Calculated properties

When Zn3Mn4Cr2C3 (C2/c, no. 15) is calculated with r²SCAN, the enthalpy of formation is 0.0 eV per atom.

We ran r²SCAN on Cr5NiS8 (P2/m, no. 10) and found that its enthalpy of formation is -1.0 eV per atom.

We ran r²SCAN+rVV10 on LaK2CsI6 (R3, no. 146) and found that its enthalpy of formation is -1.7 eV per atom.

We ran r²SCAN+rVV10 on Ba3AcS4 (Cmmm) and found that its enthalpy of formation is -2.4 eV per atom.

When ZrInS2 (R3m, no. 160) is calculated with r²SCAN, the enthalpy of formation is -1.3 eV per atom.

We ran r²SCAN on Ni2TmP2 (I4/mmm, no. 139) and found that its enthalpy of formation is -1.1 eV per atom.

When VAuAg2S4 (I-42m, no. 121) is calculated with r²SCAN, the enthalpy of formation is -0.4 eV per atom.

We ran r²SCAN+U on NpRb4I7 (C2/m, no. 12) and found that its enthalpy of formation is -1.6 eV per atom.

We ran r²SCAN on Pu2AcRb3O9 (P-3m1, no. 164) and found that its enthalpy of formation is -2.7 eV per atom.

When TlAgMn2Br8 (P-3) is calculated with r²SCAN+U+rVV10, the enthalpy of formation is -0.8 eV per atom.

We ran r²SCAN+rVV10 on CaSrNI (R3m, no. 160) and found that its enthalpy of formation is -1.4 eV per atom.

We ran r²SCAN+rVV10 on C14H10O6S (P2_1/m, no. 11) and found that its enthalpy of formation is -0.4 eV per atom.

We ran r²SCAN on In2AgCa6 (P4_2/mnm, no. 136) and found that its enthalpy of formation is -0.4 eV per atom.

We ran r²SCAN+U on Cu2Fe3VP6O24 (P1, no. 1) and found that its enthalpy of formation is -2.1 eV per atom.

When PO2 (P2_1/m, no. 11) is calculated with r²SCAN+rVV10, the enthalpy of formation is -1.9 eV per atom.

When Ba2Ca2Sb2O (I4/mmm) is calculated with r²SCAN+rVV10, the enthalpy of formation is -1.9 eV per atom.

When ordered Li2ZnSn0.5Ge0.5 (P-4m2, no. 115) is calculated with r²SCAN, the enthalpy of formation is -0.3 eV per atom.

We ran r²SCAN on La3Ru2Au (P4/mmm) and found that its enthalpy of formation is -0.4 eV per atom.

When K2Tl4O7 (P-31m) is calculated with r²SCAN, the enthalpy of formation is -1.0 eV per atom.

We ran r²SCAN on Os2Th2Si2C (C2/m, no. 12) and found that its enthalpy of formation is -0.7 eV per atom.

When C6H4Cl2N2NiS (Pmma) is calculated with r²SCAN+rVV10, the enthalpy of formation is -0.2 eV per atom.

We ran r²SCAN on Zn2PtNi5 (Cmmm, no. 65) and found that its enthalpy of formation is -0.2 eV per atom.

When Hf2MnNa2Te6 (C2/m, no. 12) is calculated with r²SCAN+rVV10, the enthalpy of formation is -0.9 eV per atom.

We ran r²SCAN on Sr3Cu4Zn4 (Immm) and found that its enthalpy of formation is -0.1 eV per atom.

When In4Pd15V (P4/mmm, no. 123) is calculated with r²SCAN, the enthalpy of formation is -0.4 eV per atom.

We ran r²SCAN on AgPt4B (C2/c, no. 15) and found that its enthalpy of formation is -0.1 eV per atom.

We ran r²SCAN on CoNdGe (P4/nmm, no. 129) and found that its enthalpy of formation is -0.6 eV per atom.

When RbSb2C2O4F5 (P2_12_12_1, no. 19) is calculated with r²SCAN, the enthalpy of formation is -2.0 eV per atom.

We ran r²SCAN on FeNiSb4 (P2/m) and found that its enthalpy of formation is -0.1 eV per atom.

When AlMnIr2 (P4/mmm, no. 123) is calculated with r²SCAN, the enthalpy of formation is -0.7 eV per atom.

We ran r²SCAN on Cu2CmO4 (I4_1/a, no. 88) and found that its enthalpy of formation is -1.8 eV per atom.

When Pd5Au6Sn (Immm) is calculated with r²SCAN, the enthalpy of formation is -0.2 eV per atom.